Q: What does r²SCAN give for sapphire (Al2O3)?
A: The bulk modulus is 256 GPa.
Experiment gives it a bulk modulus of 254 GPa (corundum, adiabatic).

Q: What does MACE-MPA-0 (machine-learned potential) give for AuCuSnBi [P3m1, trigonal]?
A: The bulk modulus is 69 GPa.

Q: What does GGA-PBEsol give for AuSn2 [Fm-3m, cubic]?
A: The bulk modulus is 72 GPa.

Q: What does PET-OMat-S (machine-learned potential) give for TiNb2CN2 [I4mm, tetragonal]?
A: The bulk modulus is 273 GPa.

Task: estimate the CHGNet 0.3.0 (machine-learned potential) result for SrCdO2 [P4/mmm, tetragonal].
Answer: bulk modulus 91 GPa

Q: What does SevenNet-l3i5 (machine-learned potential) give for Ba3TaTi2O9 [P4/mmm, tetragonal]?
A: The bulk modulus is 138 GPa.

Q: What does GGA-PBE give for NbMo [Pm-3m]?
A: The bulk modulus is 219 GPa.

Task: estimate the GGA-PBEsol result for MgGeNAs [P3m1, trigonal].
Answer: bulk modulus 71 GPa